Compound & Space group & Case & Method & Result \\
\hline
ZnRhZr & Cmcm & (010)-oriented surface, terminated by 2 Zn over Rh & r²SCAN & work function Φ 4.2 eV \\
MgTaN2 & I41/amd & (001) surface, ending in MgTaN2 over MgTaN2 & r²SCAN & work function Φ 2.6 eV \\
ZnS$_{2}$O$_{6}$Cl$_{2}$ & P$\bar{3}$ & - & r2SCAN+rVV10 & nearest-neighbour bond length d(S–O) 1.45 Å; nearest-neighbour bond length d(S–Cl) 2.03 Å; nearest-neighbour bond length d(Zn–O) 2.07 Å \\
Cu$_{2}$ZnSi$_{0.75}$Ge$_{0.25}$S$_{4}$ & Pmn2$_{1}$ & random solid solution & r²SCAN & mixing enthalpy ΔH$_{mix}$ 0.6 meV atom⁻¹; alloy interaction parameter 0.027 eV per shared site; mass density 4.13 g/cm³; deviation from Vegard's law, (V − V$_{Vegard}$)/V$_{Vegard}$ 0.0 % \\
MoLa$_{2}$O$_{5}$ & I4/m & (101)-oriented surface, terminated by O over LaO, from the bulk band edges & r2SCAN+U & IP 4.7 eV \\
ordered Hg$_{0.25}$Cd$_{0.75}$S & P$\bar{4}$3m & - & r2SCAN+rVV10 with HSE06 band edges & n-type doping limit below the CBM -0.49 eV \\
Zr$_{7}$Ca$_{2}$O$_{16}$ & R$\bar{3}$ & (0001)-oriented surface, terminated by 3 O over 3 Zr, from the bulk band edges & r²SCAN & CBM depth below vacuum 2.1 eV \\
Y2(CN2)3 & R-3c & S on N's site & HSE06 & (+1/-1) transition level above the valence band 3.20 eV; (+1/-1) transition level below the conduction band 2.03 eV; (-1/-2) double acceptor level above the valence band 5.03 eV; (-1/-2) double acceptor level below the conduction band 0.19 eV \\